DFT results

Within r²SCAN, rhombohedral ScMgPd<sub>4</sub>Sn<sub>2</sub> (space group R-3m) is found to have an absorption of a small sphere in water (400 to 700 nm) of 20 μm²/μm³ and an absorption of a small sphere in water (700 to 1350 nm) of 9.4 μm²/μm³.
Within r²SCAN, orthorhombic AgZrTiS<sub>4</sub> (space group Imm2) is found to have a site moments (Zr) of 0.07 μB and a site moments (Ti) of 0.60 μB.
Cs2PdH4 (space group P42/mnm) was studied in r2SCAN+rVV10, where its electron density of states mass equals 1.6 m_e, its effective density of conduction states at 300 K equals 5.1e+19 per cm³, its distance to the next conduction band equals 0.47 eV, its hole mass equals 11 m_e, its hole density of states mass equals 13 m_e and its effective density of valence states at 300 K equals 1.2e+21 per cm³.
cubic La<sub>4</sub>Ir<sub>6</sub>O<sub>19</sub> (space group I23) was studied in r²SCAN, where its net spin moment (with spin-orbit coupling) equals 1.74 μB per formula unit.
orthorhombic CaIr<sub>3</sub>Si<sub>2</sub> (space group Imma) was studied in r²SCAN, where its elastic constant (C11) equals 377 GPa, its elastic constant (C12) equals 128 GPa, its elastic constant (C13) equals 142 GPa, its elastic constant (C22) equals 327 GPa, its elastic constant (C23) equals 102 GPa and its elastic constant (C33) equals 318 GPa.
Within r²SCAN, Y2Ir3Si5 (space group Ibam) is found to have a nearest neighbours (Ir–Si) of 2.33 Å and a nearest neighbours (Y–Si) of 2.94 Å.
Within r²SCAN, hexagonal HoRh<sub>3</sub>B<sub>2</sub> (space group P6/mmm) is found to have a colour CIELAB (L*) of 78, a colour CIELAB (a*) of 1, a colour CIELAB (b*) of 7 and a colour CIELAB (C*) of 7.
Within r2SCAN+rVV10, orthorhombic C<sub>2</sub>H<sub>2</sub>BrN<sub>3</sub> (space group Pbca) is found to have a mean Bader charge (C) of 1.08 e, a mean Bader charge (H) of 0.36 e, a mean Bader charge (N) of -0.96 e and a mean Bader charge (Br) of 0.01 e.
Within r2SCAN+U+rVV10, monoclinic PuTiCl<sub>6</sub> (space group C2/m) is found to have an electrons per atom (filled shells, Pu 6d) of 1.8, an electrons per atom (filled shells, Pu 5f) of 5.3, a band centre from the valence band top (filled shells, Pu 5f) of -0.69 eV, an electrons per atom (filled shells, Ti 3d) of 2.4, a band centre from the valence band top (filled shells, Ti 3d) of -3.18 eV and an electrons per atom (filled shells, Cl 3p) of 5.4.
Cu5Cl7 (space group P-1) was studied in HSE, where its sizes of the largest moments within atomic spheres (Cu) equals 0.54 μB and its sizes of the largest moments within atomic spheres (Cl) equals 0.12 μB.
Within r2SCAN+rVV10, orthorhombic La<sub>3</sub>PTe<sub>2</sub> (space group Immm) is found to have a permittivity at 633 nm (ε1) of 4.2 and a permittivity at 633 nm (ε2) of 2.0.
Ti5Zn (space group P-62m) was studied in r²SCAN, where its resistivity times mean free path along worst axis equals 58.9 ×10⁻¹⁶ Ω m² and its spin polarisation of current equals -2 %.